Computed values

[HSE06 ΔSCF on r²SCAN+rVV10 geometries] hydroxylated monoclinic HfO₂(-111) surface (2.3 terminal OH/nm², 2.3 bridging OH/nm²), surface Hf atom (bonded to 6 O, and to I of the adsorbate; 1.9 Å below the adsorbate-free surface's top heavy atom; one of 2 alike) beside the adsorbed product of the step O-H* + HfI4 → O-HfI3* + HI, coverage 0.76 per nm² (remark: its lab check passed, but had no case like this; its calibration, in a metal, may not carry over; the product may have lower forms; less sure for a transition metal in a compound): BE(Hf 4f7/2) relative to E_vac of the surface prior to adsorption (single-line experimental calibration) = 21.35 eV